- TiW2Tc (space group Pmma): r2SCAN meta-GGA calculated E_gap 0.00 eV
- MnZnP7 (space group P1): HSE06 hybrid DFT calculated E_gap 1.87 eV
- Ta2Si (space group I4/mcm): DFT (PBEsol) calculated E_gap 0.00 eV; vs lab value: band gap = 0 eV (metallic, no gap)
- ZnLaPO (space group R-3m): HSE06 hybrid DFT calculated E_gap 1.99 eV; vs lab value: ZnLaPO (phase not stated): optical gap = 1.7 eV (direct allowed; weak absorption tail below 3 eV, assigned with bulk data and calculations, optical absorption)
- SrLa₂C₆ (strontium lanthanum carbide) (space group P2₁): HSE06 hybrid DFT calculated E_gap 1.70 eV
- Ba₄Zn₄Sn₁₈Ge (barium zinc tin germanide) (space group I-43m): HSE06 hybrid DFT calculated E_gap 0.43 eV
- Zn3InGe4O12 (space group R3): r2SCAN meta-GGA calculated E_gap 0.00 eV
- Ra₃GaN₃ (radium gallium nitride) (space group P6₃/m): HSE06 hybrid DFT calculated E_gap 0.47 eV
- cubic calcium indium sulfide: HSEsol calculated E_gap 2.77 eV; vs lab value: band gap = 1.98 eV
- KHo₂CuO₄ (potassium holmium copper oxide) (space group P-3m1): r2SCAN meta-GGA (remark: 4f levels left out) calculated E_gap 3.01 eV
- PtSnO₄ (platinum tin oxide) (space group Pnma): HSE06 hybrid DFT calculated E_gap 3.14 eV
- titanium tetrafluoride (space group I4/mmm): HSE06 hybrid DFT calculated E_gap 5.00 eV
- Be₆W₆Hf₂SiC₁₂ (space group C2/m): HSE06 hybrid DFT calculated E_gap 0.00 eV
- YNbO2(SeO3)2 (space group Cmce): G0W0 with spin-orbit coupling calculated E_gap 4.08 eV
- NaSbO2 (space group Cc): DD-r2SCANH with spin-orbit coupling calculated E_gap 3.59 eV
- Cd₃Ag₆Sb₄Se₉S₃ (space group R3): HSE06 hybrid DFT calculated E_gap 1.48 eV
- Co2NiGe6 (space group P-3m1): r2SCAN meta-GGA calculated E_gap 0.00 eV
- TlCu₃O₂ (thallium copper oxide) (space group F-43m): r2SCAN+U calculated E_gap 1.40 eV
- tolovkite (IrSbS) (space group P213): HSE06 hybrid DFT calculated E_gap 2.22 eV
- MoZnSeO₆ (space group P2₁2₁2): r2SCAN+rVV10 calculated E_gap 3.57 eV
- RaPrCuS₃ (radium praseodymium copper sulfide) (space group Pnma): HSE06 hybrid DFT (remark: 4f levels left out) calculated E_gap 1.29 eV
- Nd₃S₄ (neodymium sulfide) (space group I-42d): r2SCAN+rVV10 (remark: 4f levels left out) calculated E_gap 0.00 eV
- TiAuGa intermetallic (space group R3m): r2SCAN meta-GGA calculated E_gap 0.52 eV
- ScBr2Cl (space group C2/m): r2SCAN+D4 calculated E_gap 2.97 eV
- Th₂SiH₂S (space group P-6m2): HSE06 hybrid DFT calculated E_gap 0.00 eV
- Bi₂FeInO₆ (bismuth iron indium oxide) (space group P2₁/c): r2SCAN+U calculated E_gap 2.28 eV
- LaPrFeN₂ (lanthanum praseodymium iron nitride) (space group Pnma): r2SCAN meta-GGA (remark: 4f levels left out) calculated E_gap 0.00 eV
- 2H-vanadium ditelluride: r2SCAN+rVV10 calculated E_gap 0.09 eV
- Cs5Rb4AuO (space group Cmcm): r2SCAN meta-GGA calculated E_gap 0.00 eV
- LaTiPt6 (space group P4/mmm): r2SCAN meta-GGA calculated E_gap 0.00 eV
- ordered IrSn₁.₇₅Ge₀.₂₅ (space group P-43m): r2SCAN meta-GGA calculated E_gap 0.00 eV
- Cs₂CaSnF₆ (cesium calcium tin fluoride) (space group Fm-3m): HSE06+D3 calculated E_gap 5.32 eV